Calculated properties

compound	space group	system	functional	average outward breathing displacement of the defect's nearest neighbours [Å]	maximum displacement of a host atom from its unrelaxed position [Å]
ordered AlSe0.75S0.25	P3m1	neutral selenium vacancy (V_Se) (site 3 of 3), supercell of 32 atoms	PBE+D3(BJ)	-0.251	0.263
NaLiNb2O6	R3	neutral oxygen vacancy (V_O) (3-fold site), supercell of 40 atoms	GGA-PBEsol	0.106	0.199
NbPt2Si3	Pmc21	neutral silicon vacancy (V_Si) (next to 1 Nb, 5 Pt and 2 Si), supercell of 24 atoms	r²SCAN	0.007	0.095
Al2Cu	Cmcm	neutral copper vacancy (V_Cu), supercell of 36 atoms	GGA-PBEsol	-0.002	0.056
Nb2CN	P-3m1	neutral antisite carbon on the nitrogen sublattice (C_N), 36-atom supercell at +2% (0001) epitaxial strain	GGA-PBEsol	-0.009	0.022
CoNiSi4	Imma	neutral Ni vacancy (site 2 of 2), 24-atom cell	GGA-PBE	-0.044	0.241
ordered Mg0.5Zn0.5O	P-4m2	neutral oxygen vacancy (V_O), supercell of 32 atoms	GGA-PBEsol	-0.102	0.244
ordered Ba0.5Sr0.5F2	R-3m	neutral fluorine vacancy (V_F) (4-fold site), supercell of 24 atoms	GGA-PBE	0.011	0.034